Calculated properties

Q: What does r2SCAN+rVV10 give for the terbium copper telluride Tb$_{7}$Cu$_{3}$Te$_{12}$ (space group P1, triclinic)?
A: The density is 6.95 g/cm³ and the energy above competing phases is 13 meV/atom.

Task: estimate the r2SCAN result for the calcium osmium oxide Ca$_{15}$OsO$_{16}$ (space group Cmmm, orthorhombic).
Answer: density 4.05 g/cm³, energy above competing phases 94 meV/atom and cohesive energy 5.64 eV/atom

Task: estimate the r2SCAN result for silver ferrite (AgFeO$_{2}$) (space group Pna2$_{1}$, orthorhombic).
Answer: density 5.91 g/cm³, energy above competing phases 33 meV/atom and cohesive energy 4.39 eV/atom
When AgFeO2 (delafossite, R-3m) is measured, the density is 6.39 g/cm³ (single crystal, Berman balance in toluene).

Task: estimate the r2SCAN result for Ta2CSb2 (space group P-3m1).
Answer: density 10.43 g/cm³, energy above competing phases 89 meV/atom, cohesive energy 6.05 eV/atom and states at Fermi level 0.41 per eV per atom